Crystal  Case  Method  Remark  (+1/-1) transition level below the conduction band [eV]
nitrogen substituting for oxygen in amorphous gallium zinc oxide with Ga:Zn = 5:1  O site, first coordination shell in the undefected structure: 2 Ga (1.81, 1.92 Å) + 1 Zn (2.02 Å)  hybrid DFT (HSE06)  a learned potential made the glass; not checked against measurements, and a related check on crystals missed; the RPA puts such levels lower in energy; one site in one model  1.52